Computed values

At the HSE06 level, a vacancy–Ag defect pair ($\mathrm{V_{O}}$–$\mathrm{Ag_{Zn}}$) in wurtzite zinc monoxide in P6$_{3}$mc, #186 (ground-state configuration in each charge state) (remark: not checked against measurements) shows a (+2/+1) CTL above the VBM of 0.26 eV, a rate of change with pressure of E$_{T}$ − E$_{V}$ for the (+2/+1) level of -29 meV/GPa and a pressure coefficient of the energy separation from the (+2/+1) level up to the CBM of 45 meV/GPa.
At the LAK with a full core hole on r²SCAN geometries level, an O atom (neighbours Zn at 1.97 Å (which has 4 O), Zn at 2.04 Å (4 O), In at 2.09 Å (5 O), In at 2.33 Å (6 O); 2.45 Å from the defect) at an O vacancy (charge 0; the missing O was bonded to 1 Ga and 3 Zn; nearest metals Ga at 1.4 Å, Zn at 1.7 Å, Zn at 1.8 Å, Zn at 2.5 Å and Zn at 3.5 Å) in amorphous 1:3:6 indium-gallium-zinc oxide (broadening of 1 eV, energy axis shifted so the ZnO peak matches experiment) (remark: such values missed their lab check; a learned potential made the glass) shows an onset energy of the oxygen K-edge NEXAFS spectrum at the 0.25 Mb level of 531.49 eV, an E$_{centroid}$ (O K-edge XAS, 528–548 eV) of 538.43 eV, a 1st peak energy in O K-XANES (of 3 peaks) of 533.2 eV, an energy of the 2nd of 3 maxima in the oxygen K-edge X-ray absorption spectrum of 538.8 eV and an O K-edge XAS peak energy E$_{peak}$ (3rd of 3) of 541.4 eV.
At the rev-vdW-DF2 level, an ordered monolayer of the thiol C7H8S (R-SH → RS* + H*, R = benzyl, H* on a surface anion) on unmodified AlN (10$\bar{1}$0) surface (packing density 4.32 molecules/nm², 2 per supercell) shows a mean number of adsorbate–substrate bonds of 1.5 per molecule and an average S–Al bond length (molecule–surface) of 2.39 Å.
According to HSE06, an As dangling bond (backed by two Ga and one Al) near the interface of Al2O3 on As-terminated GaAs(001) (1.0 Å into the GaAs from interface 2, the lower As-terminated (001) face of GaAs against Al2O3, total charge -1, reaction: As-H + H in a bond of the channel → bare As + H2) (remark: one path at one site in one model; the bonds that change differ from those named; not checked against measurements) has an energy difference between final and initial states, E$_{f}$ − E$_{i}$ of -0.04 eV.
According to HSE06 on r²SCAN geometries, an O atom (bonded to 2 Ga at 1.75 to 1.79 Å) in amorphous gallium zinc oxide with an atomic Ga:Zn ratio of 5:1 (quenched, defect-free, sample ID 4) (remark: such values missed their lab check; a learned potential made the glass; the sign means little, as η is near 1) has a ¹⁷O C_Q of 4.72 MHz.
At the PBEsol on r²SCAN geometries level, Zr substituting for Nb ($\mathrm{Zr_{Nb}}$) in niobium disilicide (NbSi$_{2}$) in P6$_{2}$22, #180 (remark: not checked against measurements) shows a defect formation energy of dissolved Zr, chemical potentials fixed by bulk Zr and bulk Nb of 0.09 eV.
According to r2SCAN, an In atom (bonded to 6 O at 2.08 to 2.44 Å) in amorphous In-Ga-Zn oxide (In:Ga:Zn = 1:4:1) (defect-free, quenched sample 7) (remark: such values missed their lab check, which had only other elements; a learned potential made the glass; the sign means little, as η is near 1) has a ¹¹⁵In nuclear quadrupole coupling constant (C_Q) of -270 MHz and an electric field gradient asymmetry parameter of 0.90.
According to ωB97M-V/C-PCM//B3LYP-D4, the scission of the germanium–oxygen bond in Ge(OH)F$_{2}$-OSiH$_{3}$ (a molecular model for the oxide of SiGe) by H$_{3}$PO$_{4}$ in water (3 additional explicit water molecules, 1 M etchant, associative mechanism) (remark: this method missed its lab check) has a free energy of the pre-reaction complex with respect to the isolated reactants at 25 °C of 8.5 kJ mol⁻¹, a Gibbs energy of activation for TS1 measured from the separated reactants (Ge-O formation and H transfer, 25 °C) of 20.8 kJ mol⁻¹, a relative Gibbs energy of intermediate 1 (adduct, 25 °C, separated reactants = 0) of -4.0 kJ mol⁻¹, a G(TS2) − ΣG(isolated reactants) for the Ge–O bond-forming step at 25 °C of 0.2 kJ mol⁻¹, a Gibbs free energy of the second intermediate (adduct) relative to the separated reactants at 25 °C of -27.9 kJ mol⁻¹ and a relative free energy ΔG of the adduct INT3 at 25 °C with the separated reactants as reference of -17.0 kJ mol⁻¹.